Computed values

amorphous InGaZnO4 of low density (4.75 g/cm³), O atom (bonded to 2 Ga and 1 Zn; 3.45 Å from the defect) at interstitial H (charge +1; as a hydroxyl; nearest metals Ga at 2.5 Å, Ga at 2.5 Å, Zn at 2.6 Å, In at 2.9 Å and In at 3.2 Å) / LAK on r2SCAN geometries (remark: such values missed their lab check; a learned potential made the glass; the structure isn't a minimum in HSE06) / electric quadrupole coupling constant C_Q of the O-17 nucleus 4.54 MHz